| Crystal | Symmetry | Theory | Result |
|---|---|---|---|
| Co5IrCu2Al6 | Pm | PBEsol | mean separation ⟨d⟩ between cobalt and its 12 closest neighbors 2.575 angstrom; mean separation ⟨d⟩ between iridium and its 12 closest neighbors 2.611 angstrom |
| Rh2CoRu5Ni4 | Cm | r2SCAN | mean separation ⟨d⟩ between cobalt and its 12 closest neighbors 2.579 angstrom; mean separation ⟨d⟩ between ruthenium and its 12 closest neighbors 2.613 angstrom |
| FeCoNi10 | #12 | r2SCAN | mean separation ⟨d⟩ between cobalt and its 12 closest neighbors 2.462 angstrom; mean separation ⟨d⟩ between iron and its 12 closest neighbors 2.469 angstrom |
| NiCo3Ru | #63 | PBEsol | mean separation ⟨d⟩ between cobalt and its 12 closest neighbors 2.490 angstrom |